Simulation summary

Within HSE06, the (10-10) facet of LiSbF6 (R-3) (4.5 Å thick) is found to have a computed min. direct gap of 2.289 eV.

Ge2HfTiO6 (R3m) was studied in PBEsol, where its ΔEf equals -2.39 eV per atom.

Pt4NiCo5 (Cmmm) was studied in r2SCAN, where its volume equals 12.8 A^3/atom.

The point defect Vac_Al^0 in Zr3Rh2AuAl3 (P-62m) (simulation box of 27 atoms) was studied in HSEsol+SOC, where its DOS near EF (about ±0.4 eV) equals 0.328 states/eV per atom.

Within r2SCAN, CaAs2 (P2_1/m) is found to have a smallest interatomic separation of 2.499 angstrom.

A neutral Se-on-Pb antisite (site 5 of 5) in Mg2Pb5S5Se2 (Cm) (42-atom cell) was studied in sX-LDA, where its computed largest energy gap near the Fermi level equals 0.511 eV and its computed gap between the highest occupied and lowest unoccupied levels equals 0.511 eV.

Within HSE06+D3(BJ), a nanosheet of TaGeTe4 (Cmc2_1) (1L nanosheet) (remark: doubtful: it includes the strain energy of another functional's geometry) is found to have a ΔEf of -0.06 eV per atom.

Within HSE06, the point defect Vac_Hg^0 in Cs2K2HgAs2 (R-3m) (simulation box of 28 atoms) is found to have a computed largest energy gap near the Fermi level of 0.598 eV and a computed gap between the highest occupied and lowest unoccupied levels of 0.591 eV.

Within r2SCAN+SOC, Zr4PdPt3In8 (I4/mmm) (remark: doubtful: it includes the strain energy of another functional's geometry) is found to have a ΔEf of -0.48 eV per atom.

Ru4Ag2Cu5Ni (Cm) was studied in PET-OMat-S (machine-learned potential), where its B0 equals 168 GPa.

A neutral Cu vacancy (next to 8 Cu and 2 Zn) in YCu11Zn (P-1) (26-atom cell, from the pure elements) was studied in LDA (remark: doubtful: it includes the strain energy of another functional's geometry), where its energy of formation equals 1.25 eV.

Within r2SCAN+rVV10, the point defect Cu_i^0 in LaCrF6 (Fm-3m) (32-atom supercell, elemental reference states) is found to have an energy of formation of 3.62 eV.

Within r2SCAN, Mg5Rh4Pt (P4/mmm) is found to have a DOS near EF (about ±0.2 eV) of 0.438 states/eV per atom.

Within r2SCAN+rVV10, the point defect Br_Se in HfPtS2Se2 (P-3m1) (1 out of 8) is found to have a computed largest energy gap near the Fermi level of 0.791 eV and a computed gap between the highest occupied and lowest unoccupied levels of 0.000 eV.

A15 Cr3Rh was studied in r2SCAN, where its a equals 4.586 angstrom, its density equals 8.914 g/cc, its mean nearest-neighbour (NN) spacing equals 2.361 angstrom and its average distance between Rh and its 12 nearest neighbours equals 2.564 angstrom. Experiment gives Cr3Rh (Pm-3n) a = 4.674 Å (β A15, annealed 450 h at 1020 °C).

In3Ga4P4As3 (R3m) was studied in HISS, where its computed largest energy gap near the Fermi level equals 1.234 eV and its computed gap between the highest occupied and lowest unoccupied levels equals 1.234 eV.